Computed values

Task: estimate the r²SCAN with semicore states result for a Ga atom (bonded to 4 O at 1.79 to 1.95 Å) in a-In–Ga–Zn–O with cation ratio In:Ga:Zn = 1:2:1 (defect-free quenched configuration #6) (remark: such values missed their lab check; a learned potential made the glass).
Answer: quadrupole coupling C_Q of ⁷¹Ga -26.5 MHz

Task: estimate the LAK on r²SCAN geometries result for a Ga atom (bonded to 4 O; 3.98 Å from the defect) at an O vacancy (charge +2; the missing O was bonded to 4 In; nearest metals In at 2.2 Å, In at 2.6 Å, In at 2.7 Å, In at 3.1 Å and In at 3.6 Å) in amorphous In-Ga-Zn oxide (In:Ga:Zn = 3:1:1) (remark: such values missed their lab check; a learned potential made the glass).
Answer: quadrupole coupling C_Q of ⁷¹Ga -23.1 MHz

Task: estimate the r2SCAN result for a Ga atom (bonded to 3 O and 1 H; to 4 O without the defect; 1.63 Å from the defect) at an O vacancy holding one H (charge +1; as H on metal; the missing O was bonded to 1 In and 2 Ga; nearest metals Ga at 1.6 Å, Ga at 2.0 Å, In at 2.5 Å, Ga at 3.3 Å and Ga at 3.6 Å) in amorphous In-Ga oxide (In:Ga = 1:5) (remark: such values missed their lab check; a learned potential made the glass).
Answer: quadrupole coupling C_Q of ⁷¹Ga 31.9 MHz and field-gradient asymmetry η 0.43

Q: What does LAK on r²SCAN geometries give for a Ga atom (bonded to 4 O at 1.82 to 1.91 Å) in a-In–Ga–Zn–O with cation ratio In:Ga:Zn = 3:2:1 (defect-free quenched configuration #5) (remark: such values missed their lab check; a learned potential made the glass)?
A: The quadrupole coupling C_Q of ⁷¹Ga is -17.4 MHz.

Task: estimate the HSE06 on r²SCAN geometries result for a Ga atom (bonded to 4 O; 3.51 Å from the defect) at an O vacancy holding one H (charge +1; as H on metal; the missing O was bonded to 3 Ga; nearest metals Ga at 1.6 Å, Ga at 2.7 Å, Ga at 3.2 Å, Ga at 3.4 Å and Zn at 3.4 Å) in amorphous GaZnO_x (Ga/Zn = 2/1) (remark: such values missed their lab check; a learned potential made the glass).
Answer: quadrupole coupling C_Q of ⁷¹Ga -24.8 MHz

Task: estimate the LAK on r²SCAN geometries result for a Ga atom (bonded to 4 O at 1.84 to 1.88 Å) in a-In–Ga–Zn–O with cation ratio In:Ga:Zn = 2:3:1 (defect-free quenched configuration #4) (remark: such values missed their lab check; a learned potential made the glass).
Answer: quadrupole coupling C_Q of ⁷¹Ga 11.3 MHz

Q: What does HSE06 on r²SCAN geometries give for a Ga atom (bonded to 4 O; 3.17 Å from the defect) at an O vacancy (charge +2; the missing O was bonded to 1 In, 1 Ga and 2 Zn; nearest metals Zn at 2.6 Å, In at 2.6 Å, Ga at 2.7 Å, Zn at 2.8 Å and Ga at 3.2 Å) in a-In–Ga–Zn–O with cation ratio In:Ga:Zn = 1:1:4 (remark: such values missed their lab check; a learned potential made the glass)?
A: The quadrupole coupling C_Q of ⁷¹Ga is 17.9 MHz.

Task: estimate the LAK on r²SCAN geometries result for a Ga atom (bonded to 5 O at 1.87 to 2.03 Å) (the higher in coupling of 2 such) in amorphous Ga2O3 (defect-free quenched configuration #7) (remark: such values missed their lab check; a learned potential made the glass).
Answer: quadrupole coupling C_Q of ⁷¹Ga 19.8 MHz

Q: What does LAK on r²SCAN geometries give for a Ga atom (neighbours O at 1.83, 1.88 and 1.89 Å; H at 1.62 Å; nearest metal Zn at 2.82 Å; 1.62 Å from the defect) at an O vacancy holding one H (charge -1; as H on metal; the missing O was bonded to 1 Ga and 3 Zn; nearest metals Ga at 1.8 Å, Zn at 2.1 Å, Zn at 2.2 Å, Zn at 2.8 Å and Zn at 3.2 Å) in amorphous Ga-Zn oxide (Ga:Zn = 1:2) (remark: such values missed their lab check; a learned potential made the glass; metals trap two of the electrons, and in HSE06 such forms are almost never as stable as charge +1)?
A: The quadrupole coupling C_Q of ⁷¹Ga is 14.0 MHz and the field-gradient asymmetry η is 0.40.

Task: estimate the HSE06 on r²SCAN geometries result for a Ga atom (bonded to 5 O; 2.64 Å from the defect) at interstitial H (charge +1; as a hydroxyl; nearest metals Ga at 2.6 Å, Ga at 2.6 Å, Ga at 2.7 Å, Ga at 3.1 Å and In at 3.3 Å) in amorphous InGaO_x (In/Ga = 1/2) (remark: such values missed their lab check; a learned potential made the glass; includes a lasting rearrangement of the glass).
Answer: quadrupole coupling C_Q of ⁷¹Ga -13.5 MHz

Q: What does LAK on r²SCAN geometries give for a Ga atom (bonded to 4 O; 2.35 Å from the defect) at an O vacancy holding two H (charge +2; as one H on metal and a hydroxyl; the missing O was bonded to 3 Ga; nearest metals Ga at 1.8 Å, Ga at 1.8 Å, Ga at 2.5 Å, Ga at 3.3 Å and Ga at 3.4 Å) in amorphous Ga-Zn oxide (Ga:Zn = 5:1) (remark: such values missed their lab check; a learned potential made the glass)?
A: The quadrupole coupling C_Q of ⁷¹Ga is 19.6 MHz.

Task: estimate the r²SCAN with semicore states result for a Ga atom (bonded to 4 O at 1.80 to 1.91 Å) in amorphous GaZnO_x (Ga/Zn = 1/1) (defect-free quenched configuration #8) (remark: such values missed their lab check; a learned potential made the glass).
Answer: quadrupole coupling C_Q of ⁷¹Ga 19.6 MHz

Q: What does LAK on r²SCAN geometries give for a Ga atom (bonded to 4 O; 3.79 Å from the defect) at an O vacancy holding one H (charge +1; as H on metal; the missing O was bonded to 1 Ga and 3 Zn; nearest metals Ga at 1.7 Å, Zn at 2.0 Å, Zn at 2.3 Å, Zn at 2.4 Å and Zn at 3.4 Å) in amorphous GaZnO_x (Ga/Zn = 1/5) (remark: such values missed their lab check; a learned potential made the glass)?
A: The quadrupole coupling C_Q of ⁷¹Ga is 15.5 MHz.

Task: estimate the r²SCAN with semicore states result for a Ga atom (bonded to 4 O at 1.80 to 1.89 Å) in a-In–Ga–Zn–O with cation ratio In:Ga:Zn = 4:1:1 (defect-free quenched configuration #6) (remark: such values missed their lab check; a learned potential made the glass).
Answer: quadrupole coupling C_Q of ⁷¹Ga 23.6 MHz

Task: estimate the HSE06 on r²SCAN geometries result for a Ga atom (bonded to 5 O; 3.66 Å from the defect) at an O vacancy (charge 0; the missing O was bonded to 3 Ga and 1 Zn; nearest metals Ga at 1.4 Å, Ga at 1.8 Å, Ga at 2.4 Å, Zn at 2.5 Å and Ga at 3.7 Å) in a-In–Ga–Zn–O with cation ratio In:Ga:Zn = 1:4:1 (remark: such values missed their lab check; a learned potential made the glass).
Answer: quadrupole coupling C_Q of ⁷¹Ga 16.4 MHz

Q: What does r²SCAN with semicore states give for a Ga atom (bonded to 4 O at 1.80 to 1.90 Å) (the lower in coupling of 2 such) in amorphous In-Ga oxide (In:Ga = 2:1) (defect-free, quenched sample 4) (remark: such values missed their lab check; a learned potential made the glass)?
A: The quadrupole coupling C_Q of ⁷¹Ga is -20.2 MHz.

Q: What does HSE06 on r²SCAN geometries give for a Ga atom (bonded to 4 O; 2.72 Å from the defect) at interstitial H (charge -1; as a hydroxyl; nearest metals In at 2.6 Å, In at 2.7 Å, Ga at 2.7 Å, In at 2.8 Å and In at 3.0 Å) in a-In–Ga–Zn–O with cation ratio In:Ga:Zn = 2:1:2 (remark: such values missed their lab check; a learned potential made the glass; it may ionize in a larger cell; metals trap two of the electrons, and in HSE06 such forms are almost never as stable as charge +1; includes a lasting rearrangement of the glass)?
A: The quadrupole coupling C_Q of ⁷¹Ga is 33.8 MHz.

Q: What does r2SCAN give for a Ga atom (bonded to 4 O; 3.53 Å from the defect) at an O vacancy holding one H (charge +1; as H on metal; the missing O was bonded to 1 In and 2 Ga; nearest metals Ga at 1.9 Å, In at 2.2 Å, Ga at 2.4 Å, Ga at 2.9 Å and Ga at 3.5 Å) in amorphous In-Ga oxide (In:Ga = 1:1) (remark: such values missed their lab check; a learned potential made the glass)?
A: The quadrupole coupling C_Q of ⁷¹Ga is 14.9 MHz and the field-gradient asymmetry η is 0.63.

Q: What does HSE06 on r²SCAN geometries give for a Ga atom (bonded to 4 O; 2.71 Å from the defect) at an O vacancy (charge +2; the missing O was bonded to 1 In and 2 Zn; nearest metals Zn at 2.0 Å, In at 2.2 Å, Zn at 2.4 Å, Ga at 2.7 Å and Ga at 2.7 Å) in amorphous InGaZnO4 (remark: such values missed their lab check; a learned potential made the glass)?
A: The quadrupole coupling C_Q of ⁷¹Ga is 26.6 MHz.

Task: estimate the LAK on r²SCAN geometries result for a Ga atom (bonded to 4 O at 1.79 to 1.88 Å) in a-In–Ga–Zn–O with cation ratio In:Ga:Zn = 2:1:3 (defect-free quenched configuration #3) (remark: such values missed their lab check; a learned potential made the glass).
Answer: quadrupole coupling C_Q of ⁷¹Ga -13.0 MHz